Simulation summary

crystal, case, theory, remark, "energy at the top of the reaction barrier, taking an isolated uncharged dangling bond plus free H2 plus a hole at the silicon valence-band top as zero [eV]", "E_final − [E(isolated DB⁰) + E(H2, gas) + E(h⁺ at Si VBM)] [eV]"
near-interface Si dangling bond with three Si back-bonds at SiO2/Si(001), "0.7 Å into the Si from interface 2, total charge +1, reaction: Si-H + H on an anion → bare Si + H2", HISS, one path at one site in one model; an end point may not be fully relaxed; the same calculation in HSE06 missed its lab check, 0.32, -0.02